Simulation summary

Crystal & Space group & Case & Functional & Remark & Result & experimental value \\
\hline
MoReSe$_4$ & - & nanosheet, isotropic in-plane strain of +1.5% & PW91 & - & density of states within about 0.2 eV of the Fermi level 0.482 states/eV per atom & - \\
Cu$_2$NI & I$\bar{4}$m2, #119 & at p = 4 GPa & LDA & - & density of states within about 0.2 eV of the Fermi level 0.652 states/eV per atom; mean Fermi velocity 3.611 10⁵ m/s & - \\
TaWMoS$_6$ & P3m1, #156 & - & r2SCAN & - & density of states within about 0.2 eV of the Fermi level 0.254 states/eV per atom & - \\
Co$_2$PF & R$\bar{3}$m, #166 & at p = 6 GPa & PBEsol & - & density of states within about 0.2 eV of the Fermi level 0.665 states/eV per atom; mean Fermi velocity 2.793 10⁵ m/s & - \\
B2 cobalt monoaluminide & Pm$\bar{3}$m, #221 & at p = 9 GPa & LDA (VWN) & - & density of states within about 0.2 eV of the Fermi level 0.376 states/eV per atom; mean Fermi velocity 3.137 10⁵ m/s & - \\
TiWCN & R3m, #160 & - & PBE & - & density of states within about 0.2 eV of the Fermi level 0.344 states/eV per atom; mean Fermi velocity 6.099 10⁵ m/s & - \\
ZrTiN$_2$ & P$\bar{6}$m2, #187 & - & AM05 & - & density of states within about 0.2 eV of the Fermi level 0.274 states/eV per atom & - \\
LaSbTe & P4/nmm, #129 & +1.6% biaxial strain parallel to (110) & PBE & doubtful & density of states within about 0.2 eV of the Fermi level 0.225 states/eV per atom & - \\
CrMnAs$_2$ & Pmc2$_1$, #26 & - & PBE & doubtful & density of states within about 0.2 eV of the Fermi level 0.511 states/eV per atom; spin polarisation near the Fermi level -29.59 % & - \\
ruthenium tetraboride & Pnnm, #58 & - & WC & - & density of states within about 0.2 eV of the Fermi level 0.241 states/eV per atom & - \\
ScFe2 & Fd-3m & - & PBEsol & - & density of states within about 0.2 eV of the Fermi level 0.726 states/eV per atom; spin polarisation near the Fermi level 19.70 %; largest spin moment on one atom 1.565 μB & - \\
CsCl-type SiRu & Pm$\bar{3}$m, #221 & +0.8% biaxial strain parallel to (001) & r2SCAN & doubtful & density of states within about 0.2 eV of the Fermi level 0.109 states/eV per atom & - \\
AgCuCoSn & Pmm2 & +4.5% shear strain between [010] and [100] & PBE & - & density of states within about 0.2 eV of the Fermi level 0.476 states/eV per atom & - \\
AgGaSn & I4mm, #107 & - & LDA & - & density of states within about 0.2 eV of the Fermi level 0.420 states/eV per atom & - \\
PbSi$_3$C$_2$Ge$_2$ & Pmm2, #25 & - & PW91 & - & density of states within about 0.2 eV of the Fermi level 0.190 states/eV per atom & - \\
ZrW$_2$HfSi$_4$ & Pm, #6 & - & PBEsol & - & density of states within about 0.2 eV of the Fermi level 0.622 states/eV per atom & - \\
B2 PdCu & Pm-3m & at 12 GPa & PBEsol & doubtful & density of states within about 0.2 eV of the Fermi level 0.668 states/eV per atom & - \\
Zn & I-43d & - & PBEsol & - & density of states within about 0.2 eV of the Fermi level 0.320 states/eV per atom & - \\
Nb$_2$Co$_3$Ag & R$\bar{3}$m, #166 & - & PBE & - & density of states within about 0.2 eV of the Fermi level 1.562 states/eV per atom; spin polarisation near the Fermi level -19.47 %; largest spin moment on one atom 1.312 μB & - \\
Co$_3$Si & P6$_3$/mmc, #194 & ISPIN = 1 & PBE & - & density of states within about 0.2 eV of the Fermi level 1.075 states/eV per atom & - \\
In$_3$Sn & Cmmm, #65 & +1.5% biaxial strain parallel to (010) & r2SCAN & - & density of states within about 0.2 eV of the Fermi level 0.446 states/eV per atom; energy relative to the unstrained cell 2.863 meV/atom; mean in-plane stress, positive in tension 1.149 GPa & - \\
TaMoP2Cl2 & P-6m2 & at 2 GPa & r2SCAN+rVV10 & - & density of states within about 0.2 eV of the Fermi level 0.624 states/eV per atom & - \\
Mo$_6$GaAl & Pm$\bar{3}$, #200 & - & LDA & - & density of states within about 0.2 eV of the Fermi level 0.442 states/eV per atom & - \\
B2 NbRu & Pm-3m & - & PBE+rVV10L & - & density of states within about 0.2 eV of the Fermi level 1.629 states/eV per atom; mean Fermi velocity 3.258 10⁵ m/s & - \\
TaWN$_2$ & Imm2, #44 & - & WC & - & density of states within about 0.2 eV of the Fermi level 0.347 states/eV per atom; mean Fermi velocity 5.472 10⁵ m/s & - \\
AuClTe$_{2}$ & Cmcm & ε = +1% along [100], all other strain components zero & PBE+D3(BJ) & doubtful & density of states within about 0.2 eV of the Fermi level 0.124 states/eV per atom & - \\
manganese diboride & P6/mmm, #191 & shear strain of +4.5% between the [11$\bar{2}$0] and [0001] directions & PBE & not the ground state & density of states within about 0.2 eV of the Fermi level 0.320 states/eV per atom; mean Fermi velocity 4.730 10⁵ m/s; spin polarisation near the Fermi level 1.55 %; largest spin moment on one atom 1.816 μB; energy relative to the unstrained cell 6.366 meV/atom; shear stress 6.013 GPa & unstrained MnB2 (P6/mmm): ordered moment = 2.6 μB (for Mn, 77 K) \\
PdAu & R-3m & +2.25% biaxial strain in the (10-10) plane, other dimensions held & revPBE & - & density of states within about 0.2 eV of the Fermi level 0.648 states/eV per atom; mean Fermi velocity 5.127 10⁵ m/s & - \\
SrCaNi4As4 & C2/m & +3% uniaxial strain along [100] & PBE & - & density of states within about 0.2 eV of the Fermi level 0.565 states/eV per atom & - \\
MnP-type platinum monogermanide & Pnma, #62 & - & PBE & - & density of states within about 0.2 eV of the Fermi level 0.240 states/eV per atom & - \\
HfTiNb$_2$N$_4$ & P2/m, #10 & -0.75% biaxial strain parallel to (001) & LDA & - & density of states within about 0.2 eV of the Fermi level 0.398 states/eV per atom & - \\
Pt2ZrS5Se & P3m1 & - & PBE+D3(BJ) & - & density of states within about 0.2 eV of the Fermi level 0.135 states/eV per atom & - \\